{"compound": "ZrPd2In", "system": "thin film exposing the (110) face, about 9 Å thick, with Cd for the outermost In", "method": "DFT-HSE06", "calculated band-gap energy [eV]": 0.00}
{"compound": "Al4GeSiO10", "space_group": "Amm2, no. 38", "system": "neutral Al vacancy (V_Al) (site 1 of 2), 48-atom cell", "method": "DFT-PBEsol", "remark": "doubtful", "net spin magnetisation per cell [μB]": 1}
{"compound": "HfAgCuIn", "space_group": "F-43m", "system": "(110) surface, 11.5 Å film", "method": "PET-OMAD-S (machine-learned potential)", "surface energy per unit area [J/m²]": 1.25}
{"compound": "Bi4As2S3", "space_group": "P-3m1, no. 164", "system": "Se substitutional on As (Se_As), 1 in 8", "method": "HSE06+D3(BJ)", "calculated widest band gap in the vicinity of the Fermi level [eV]": 0.748, "calculated gap between the highest occupied and lowest unoccupied levels [eV]": 0.000}
{"compound": "K2PbSnAs2", "space_group": "P3m1, no. 156", "method": "DFT-HSE06", "V/N [Å³/atom]": 32.7}
{"compound": "RuCuZn2", "space_group": "P4/mmm, no. 123", "system": "neutral Zn vacancy (V_Zn), 32-atom cell", "method": "vdW-DF-cx", "D(E) averaged from about 0.4 eV below to about 0.4 eV above EF [states/eV per atom]": 0.469}
{"compound": "Cs2AuCdO", "space_group": "P21/m, no. 11", "method": "DFT-r2SCAN", "formation energy [eV per atom]": -0.76}
{"compound": "FrK2Ag2AuBi2", "space_group": "C2/m, no. 12", "method": "DFT-PBEsol", "bulk modulus B0 [GPa]": 20}
{"compound": "PdCr2Te4", "space_group": "I41/amd, no. 141", "system": "Ni substitutional on Cr (Ni_Cr), 1 in 8", "method": "DFT-r2SCAN", "D(E) averaged from about 0.4 eV below to about 0.4 eV above EF [states/eV per atom]": 0.452, "spin polarisation near the Fermi level [%]": -2.92, "net spin magnetisation per cell [μB]": 19.73, "highest spin magnetic moment among all atomic sites [μB]": 3.300}
{"compound": "LaZnGa3", "space_group": "I4mm, no. 107", "system": "neutral Zn self-interstitial (Zn_i), 25-atom cell, from the pure elements", "method": "DFT-HSE06", "remark": "doubtful: it includes the strain energy of another functional's geometry", "E_f [eV]": 3.21}
{"compound": "B2 nickel monoaluminide", "space_group": "Pm-3m, no. 221", "system": "Sc substitutional on Ni (Sc_Ni), 1 in 16", "method": "optB86b-vdW", "D(E) averaged from about 0.4 eV below to about 0.4 eV above EF [states/eV per atom]": 0.496}
{"compound": "RuNi2Cu2", "space_group": "R-3m, no. 166", "system": "(11-20)-oriented surface, 6.4 Å film", "method": "rMS-RPBEl", "calculated band-gap energy [eV]": 0.00}